{"formula": "Ag5Ba", "sg": "#216", "xc": "PBEsol+D3(BJ)", "remark": "doubtful: it includes the strain energy of another functional's geometry", "formation energy [eV atom⁻¹]": 0.0}
{"formula": "Hf2NiAl3", "sg": "R-3m", "xc": "PBEsol+DMFT", "largest lasting magnetic moment of any d shell in the paramagnetic regime [μB]": 0.079, "highest instantaneous on-site magnetic moment of the d electrons [μB]": 1.021, "quasiparticle mass renormalization": 1.061}
{"formula": "Al2GaSb3", "sg": "#31", "xc": "HSE06", "theoretical bandgap [eV]": 1.6}
{"formula": "AgLi3Ba4Sb4", "sg": "#44", "xc": "r2SCAN", "lowest Γ-point phonon frequency excluding acoustic modes (imaginary reported as negative) [cm⁻¹]": 59.24}
{"formula": "Pb5C4Ge", "sg": "#8", "xc": "r2SCAN", "lowest Γ-point phonon frequency excluding acoustic modes (imaginary reported as negative) [cm⁻¹]": 41.25}
{"formula": "RuCa4", "sg": "#221", "xc": "r2SCAN", "DOS within ~0.2 eV of EF [states/eV per atom]": 0.744}
{"formula": "SnZnK2SeTe3", "sg": "#8", "xc": "HSE06", "theoretical minimum vertical band gap [eV]": 0.841}
{"formula": "rock-salt SnAs", "sg": "Fm-3m", "case": "at 4 GPa", "xc": "PBEsol", "theoretical bandgap [eV]": 0.0}